{"formula": "GaBP2", "sg": "P-4m2", "xc": "PBEsol+D3(BJ)", "mean atomic volume [Å3/atom]": 15.4}
{"formula": "Zn2CdS3", "sg": "Cmc21", "xc": "DFT-HSE06", "mean atomic volume [Å3/atom]": 21.6}
{"formula": "SrRhIrGe2", "sg": "I-4m2", "case": "+0.5% biaxial strain in the (110) plane", "xc": "PET-MAD-S 1.6 (machine-learned potential)", "mean atomic volume [Å3/atom]": 19.3}
{"formula": "LaRu2Si2", "sg": "I4/mmm", "xc": "DFT-HSE06", "mean atomic volume [Å3/atom]": 17.7}
{"formula": "ZrSi5C3Ge3", "sg": "P3m1", "xc": "DFT-r2SCAN", "mean atomic volume [Å3/atom]": 14.9}
{"formula": "NbNi4", "sg": "I4/m", "xc": "HISS+SOC", "mean atomic volume [Å3/atom]": 11.5}
{"formula": "Sc4GeTe3", "sg": "Pm-3m", "case": "+2% biaxial strain in the (001) plane", "xc": "MS-B86bl", "mean atomic volume [Å3/atom]": 25.3}
{"formula": "ordered In0.25Ga0.75Se", "sg": "R3m", "xc": "HSE06+D3", "mean atomic volume [Å3/atom]": 26.3}